Relaxed structures from a DFT study of the reaction WOF4* → WF4* + O* on Si-terminated tetragonal WSi2(112) precovered with 18.5 W per nm²

They can include metastable forms and reference structures, such as a clean host or a free molecule. Learned potentials proposed many of the starting structures, and made any amorphous part.

A slab (Si60W47), relaxed in rev-vdW-DF2 with the first 48 atoms held:
107
Lattice="12.8777 0 0 -3.2607 9.6582 0 0 0 27.5" pbc="T T F"
Si 3.079 3.092 6
Si 9.518 3.092 6
Si -0.154 6.311 6
Si 6.285 6.311 6
Si 3.051 9.531 6
Si 9.49 9.531 6
Si 5.51 2.3 6.67
Si 11.949 2.3 6.67
Si 2.276 5.519 6.67
Si 8.715 5.519 6.67
Si -0.957 8.739 6.67
Si 5.482 8.739 6.67
W 1.479 1.485 7.322
W 7.918 1.485 7.322
W 4.685 4.705 7.322
W 11.124 4.705 7.322
W 1.451 7.924 7.322
W 7.89 7.924 7.322
Si 3.887 0.671 7.973
Si 10.326 0.671 7.973
Si 0.654 3.89 7.973
Si 7.093 3.89 7.973
Si 3.86 7.109 7.973
Si 10.299 7.109 7.973
Si 3.085 3.098 8.643
Si 9.524 3.098 8.643
Si -0.148 6.317 8.643
Si 6.29 6.317 8.643
Si 3.057 9.537 8.643
Si 9.496 9.537 8.643
W 5.493 2.283 9.294
W 11.932 2.283 9.294
W 2.26 5.503 9.294
W 8.699 5.503 9.294
W -0.973 8.722 9.294
W 5.465 8.722 9.294
Si 1.462 1.468 9.946
Si 7.901 1.468 9.946
Si 4.668 4.688 9.946
Si 11.107 4.688 9.946
Si 1.435 7.907 9.946
Si 7.874 7.907 9.946
Si 3.893 0.676 10.616
Si 10.332 0.676 10.616
Si 0.66 3.896 10.616
Si 7.099 3.896 10.616
Si 3.866 7.115 10.616
Si 10.304 7.115 10.616
W 3.065 3.082 11.281
W 9.516 3.079 11.283
W -0.156 6.309 11.305
W 6.267 6.313 11.271
W 3.055 9.519 11.293
W 9.478 9.53 11.305
Si 5.494 2.29 11.881
Si 8.71 5.521 11.883
Si 5.45 8.704 11.945
Si 11.914 2.275 11.964
Si 2.249 5.485 11.958
Si -0.979 8.722 11.956
Si 1.46 1.488 12.606
Si 7.919 1.468 12.614
Si 4.671 4.692 12.569
Si 11.105 4.702 12.556
Si 1.464 7.926 12.583
Si 7.878 7.909 12.574
W 3.929 0.67 13.213
W 7.097 3.935 13.154
W 10.287 7.131 13.235
W 10.321 0.674 13.284
W 0.657 3.901 13.27
W 3.844 7.09 13.269
Si 3.063 3.081 13.937
Si -0.125 6.279 13.898
Si 6.233 6.286 13.937
Si 9.445 9.53 13.95
Si 9.473 3.014 13.951
Si 3.084 9.501 13.996
Si 5.72 2.281 14.398
Si 8.633 5.602 14.428
Si 5.442 8.634 14.603
Si 11.87 2.353 14.728
Si -0.879 8.902 14.692
Si 2.202 5.408 14.79
W 11.017 4.737 15.099
W 1.402 1.573 15.192
W 4.771 4.608 15.188
W 7.83 7.869 15.194
W 1.491 8.023 15.208
W 7.946 1.331 15.354
W 3.937 1.418 15.986
W 10.532 0.627 16.11
W 8.409 3.894 16.211
W 3.812 6.905 16.215
W 0.485 4.017 16.251
W -0.871 6.842 16.299
W -2.807 8.921 16.439
W 6.59 5.981 16.611
W 5.996 2.705 16.825
W 9.297 6.298 16.8
W 2.898 9.601 16.834
W 2.967 3.841 16.853
W 10.704 3.028 17.059
W 5.46 8.586 17.056
W 1.496 6.228 17.276
W -0.178 9.076 17.266
W -0.101 1.594 17.374
